DFT results

formula, symmetry, theory, AFQMC correction to the cohesive energy [eV atom⁻¹]
ZnIn2SnP4, I-42m, AFQMC on cohesion (against r²SCAN), 0.10
InSiSe3, P-31m, AFQMC on cohesion (against r²SCAN), 0.09
SiSe (silicon monoselenide), Cmc21, AFQMC on cohesion (against r²SCAN+rVV10), -0.04